Computed values

- Hf1 In1 Mg1 Zr1 in No. 47: PET-OMat-S (machine-learned potential) excess enthalpy over a mechanical mixture of P4/mmm MgZr2In and P4/mmm MgHf2In -4.304 meV/atom